Simulation summary

| crystal | case | theory | Ni–C distance (bond broken in the reaction) [Å] | Mayer bond order of the Ni–C bond broken in the reaction | Si–N distance (bond broken in the reaction) [Å] | Mayer bond order of the Si–N bond broken in the reaction | Ni-N internuclear distance for the bond formed in going from reactants to products [Å] | MBO of the Ni–N bond that forms in the reaction |
|---|---|---|---|---|---|---|---|---|
| transition state of the gas-phase ligand exchange Ni(CH2CHCH2)2 + SiH3N(CH3)2 → Ni(CH2CHCH2)(N(CH3)2) + SiH3CH2CHCH2 | singlet path, step 1 of 2 | ωB97X-D3(BJ) | 2.16 | 0.85 | 2.00 | 0.53 | 1.93 | 0.51 |